HSE06 gives a (11-20) slab of ScAgTe2 [R3m] (8.4 Å thin film) an E_vac − E_CBM of 3.95 eV.
LDA gives the (0001) surface of CdO [P63/mmc] (4.7 Å film) an E_vac − E_CBM of 5.17 eV.